Sn$_4$La$_3$ (space group Cmcm) by r²SCAN -> net magnetization 0.00 μB/atom
EuBaCs$_2$I$_6$ (space group P2$_1$/c) by GGA-PBE -> largest atom-resolved magnetic moment 6.92 μB, μ_0M_s 0.15 T, E(lowest non-FM order) − E(FM) 0.0 meV per magnetic atom
Pb2OF2 (space group P42/mcm) by HSE06 -> calculated smallest direct gap 3.95 eV
U$_9$B$_2$N$_9$ (space group P3m1) by r²SCAN -> mean atomic volume 14.2 Å3/atom